First-principles data

| Crystal | Space group | Theory | Remark | Result |
|---|---|---|---|---|
| Ca3Y3Pt4 | Amm2 | r2SCAN | - | small-sphere absorption in water over the 400–700 nm range 23 μm²/μm³; small-sphere absorption in water over the 700–1350 nm range 6.2 μm²/μm³ |
| TlIn5S7 | P21/m | r2SCAN | - | convex hull distance ΔE_hull 0.0 meV/atom; cohesive energy of the solid 3.41 eV per atom; density 5.41 g/cm³; SOC-corrected formation energy -0.726 eV per atom |
| MnRh5 | Cmmm | r2SCAN | - | C11 361 GPa; C12 161 GPa; C13 179 GPa; C22 351 GPa; C23 163 GPa; C33 357 GPa |
| Tl3Sr2PaS6 | C2/m | r²SCAN+rVV10 | - | bulk elastic modulus 42 GPa |
| NiZr4S8 | C2/m | r2SCAN | - | E_f -1.62 eV per atom |
| C22H28Cl6O2Sn2 | P-1 | r²SCAN+rVV10 | - | H–C nearest-neighbor distance 1.08 Å; first-neighbor distance r(C–C) 1.38 Å; C–O nearest-neighbor distance 1.45 Å; Sn–C nearest-neighbor distance 2.14 Å; Sn–Cl nearest-neighbor distance 2.36 Å |
| SrCaBiI | R-3m | r²SCAN+rVV10 shifted to the HSE06 gap | - | zero-frequency electronic refractive index 2.44; optical permittivity ε_opt 5.94; 589 nm refractive index 2.78; Δn(λ → ∞) 0.047; Δn(589 nm) 0.117; photon energy at which the direct absorption coefficient reaches 1 μm⁻¹ 2.56 eV |
| NbPt5Al | P4/mmm | r2SCAN | - | small-sphere absorption in water over the 400–700 nm range 6.8 μm²/μm³; small-sphere absorption in water over the 700–1350 nm range 2.2 μm²/μm³ |
| Zr4Co2In3Sn2 | P2/m | r2SCAN | - | first-neighbor distance r(Co–Co) 2.61 Å; Zr–Co nearest-neighbor distance 2.66 Å; Co–Sn nearest-neighbor distance 2.68 Å; Co–In nearest-neighbor distance 2.87 Å; In–Sn nearest-neighbor distance 2.97 Å |
| CuInSeS | I212121 | r2SCAN | - | magnitude of the S quadrupole coupling constant 11.0 MHz; highest zero-field quadrupole resonance frequency of the S nuclei 5.72 MHz |
| FrAlH2 | Cmcm | HSE06 | - | computed lowest direct bandgap 1.40 eV; computed band-gap energy (incl. SOC) 1.33 eV; computed E_g^dir (with SOC) 1.40 eV |
| CuNiTe2 | P-4m2 | r²SCAN+rVV10 | metallic, and in good metals electrons carry most of the heat | ratio of bulk to shear moduli (K/G) 2.17; v_l 2.97 km s⁻¹; S-wave velocity V_S 1.59 km s⁻¹; average sound speed v_avg 1.77 km s⁻¹; Debye characteristic temperature 190 K; theoretical minimum κ_L 0.44 W/mK |
| RaNiO2 | Cmcm | r²SCAN with spin–orbit coupling | - | hole-band spin splitting 0.00 meV; valence-band spin-splitting coefficient α 0.00 eV Å; magnitude of the conduction-band spin splitting 0.00 meV; CB spin-splitting coefficient α 0.00 eV Å |
| Sc5TiRh6 | Cmmm | r2SCAN | - | volume per atom 16.3 Å³ per atom |
| Y2CoNiAl4 | Amm2 | r2SCAN | - | colour parameter L* 78; a* value 1; b* value 0.00; chroma C* 1 |
| C4H3ClO4 | P21/c | r²SCAN+rVV10 | - | average Bader charge of C 0.90 e; average Bader charge of H 0.49 e; average Bader charge of O -1.23 e; average Bader charge of Cl -0.15 e |
| La4GeSi3 | Cm | r2SCAN | - | C44 66.3 GPa; C55 47.0 GPa; C66 44.0 GPa; C15 6.0 GPa; C25 -3.5 GPa; C35 -0.2 GPa |
| C16H12CoN2O6 | P21/c | r²SCAN+rVV10 | - | C46 2.6 GPa |
| CsAuF3 | C2/m | r2SCAN | - | average Bader charge of Cs 0.93 e; average Bader charge of Au 1.06 e; average Bader charge of F -0.66 e |
| SrCu3 | P63/mmc | r2SCAN | - | resistivity × MFP, worst axis 34.7 ×10⁻¹⁶ Ω m² |
| TiNiAs2 | Pnma | HSE06 | - | computed band gap 0.00 eV |
| YPdGe3 | Cmmm | r2SCAN | - | unscreened Drude plasma energy 4.36 eV; minimum unscreened ħω_p over polarizations 2.46 eV; position of the lowest plasmon resonance 14.53 eV; α_s (opaque sample) 41 %; luminous transmittance of a 10 nm thick film 22 %; spectral width of the indefinite-permittivity range 0.00 eV |
| RbCrP2Se5S2 | C2 | HSE06 | - | computed lowest direct bandgap 2.56 eV |
| KLuZnS3 | Cmcm | r²SCAN shifted to the HSE06 gap | - | zero-frequency electronic refractive index 2.17; optical permittivity ε_opt 4.69; 589 nm refractive index 2.25; Δn(λ → ∞) 0.105; Δn(589 nm) 0.123; Abbe value 20 |
| Cu2ZnB2O6 | P21/c | r²SCAN+U | - | volume per atom 10.0 Å³ per atom |
| Na3Gd(PO4)2 | P-1 | r2SCAN | - | P–O nearest-neighbor distance 1.52 Å; Na–O nearest-neighbor distance 2.27 Å; Gd–O nearest-neighbor distance 2.31 Å |
| CuRhIrS4 | Imma | r2SCAN | - | colour parameter L* 69; a* value -4; b* value -3; chroma C* 5 |
| UIr3B2 | P6/mmm | r2SCAN | - | highest spin moment in any atom-centred sphere 2.08 μ_B |
| PdPuS2 | P21/c | r2SCAN | - | highest spin moment in any atom-centred sphere 4.50 μ_B; stabilization energy of the best altermagnetic state over the best competing magnetic state -28 meV per magnetic atom |
| CaPbCdCl6 | P-31c | r²SCAN with spin–orbit coupling | - | r2SCAN+SOC band gap 3.57 eV |
| Cs2MoBr2Cl4 | I4/mmm | r²SCAN+U+rVV10 shifted to the HSE06 gap | - | zero-frequency electronic refractive index 1.93; optical permittivity ε_opt 3.74; 589 nm refractive index 2.04; Δn(λ → ∞) 0.017; Δn(589 nm) 0.065; photon energy at which the direct absorption coefficient reaches 1 μm⁻¹ 2.86 eV |
| Nb3AuZn | P213 | r2SCAN | - | unscreened Drude plasma energy 1.98 eV; position of the lowest plasmon resonance 16.37 eV; −Re(ε)/Im(ε) at a wavelength of 633 nm 0.17; α_s (opaque sample) 35 %; luminous transmittance of a 10 nm thick film 16 %; absorptive part ε_2 of the interband dielectric function averaged from 800 to 2500 nm 65 |